Computed values

Calculations on Rb$_{2}$Pt(CO$_{3}$)$_{2}$ (No. 12) with r²SCAN yield an energy separation between the two highest valence bands of 0.52 eV.
With r2SCAN+rVV10, we obtain for Rb$_{4}$InBr$_{5}$ (No. 79) an energy separation between the two highest valence bands of 1.60 eV.
Calculations on KAgLa$_{2}$Br$_{8}$ (No. 10) with r2SCAN+rVV10 yield an energy separation between the two highest valence bands of 0.54 eV.
With r2SCAN+rVV10, we obtain for GaSeBr$_{7}$ (No. 7) an energy separation between the two highest valence bands of 0.00 eV.
With r²SCAN, we obtain for KTl2TmF6 (P21/c) an energy separation between the two highest valence bands of 0.00 eV.
With r2SCAN+rVV10, we obtain for C$_{5}$H$_{4}$N$_{4}$S (No. 72) an energy separation between the two highest valence bands of 0.00 eV.
With r2SCAN+rVV10, we obtain for CsNa$_{2}$PSe$_{4}$ (No. 121) an energy separation between the two highest valence bands of 0.02 eV.
Calculations on NiS$_{6}$Br$_{2}$ (No. 2) with r2SCAN+rVV10 yield an energy separation between the two highest valence bands of 0.18 eV.
With r²SCAN, we obtain for LiNb$_{13}$O$_{33}$ (No. 12) an energy separation between the two highest valence bands of 0.32 eV.
With r²SCAN, we obtain for CsPr(SeO4)2 (P-3) an energy separation between the two highest valence bands of 0.00 eV.
Calculations on CuAlP2S6 (R3) with r2SCAN+rVV10 yield an energy separation between the two highest valence bands of 0.00 eV.
With r2SCAN+rVV10, we obtain for C9H11O3N (P1) an energy separation between the two highest valence bands of 0.78 eV.
Calculations on Na$_{2}$SiP$_{2}$ (No. 72) with r²SCAN yield an energy separation between the two highest valence bands of 0.76 eV.
Calculations on ruthenium tetracarbonyl (No. 72) with r2SCAN+rVV10 yield an energy separation between the two highest valence bands of 0.67 eV.
Calculations on K$_{4}$O(NO$_{2}$)$_{2}$ (No. 68) with r²SCAN yield an energy separation between the two highest valence bands of 0.00 eV.
Calculations on Y$_{2}$BrCl$_{2}$ (No. 12) with r2SCAN+rVV10 yield an energy separation between the two highest valence bands of 0.21 eV.